compound & symmetry & system & method & basal-plane resistivity due to electron-phonon scattering at 300 K [μΩ·cm] & c-axis ρ_e-ph at 300 K [μΩ·cm] & λ & electron mean free path (EMFP) at 300 K [nm] \\
\hline
hexagonal Hf₃CN₂ & P6̄2m, hexagonal & same cell size and shape as Nb₃CN₂ & GGA-PBEsol & 48.15 & 29.55 & 0.902 & 2.337 \\
WMo5C6 & P-6m2 & - & r²SCAN & 8.388 & 12.57 & 0.179 & 22.03 \\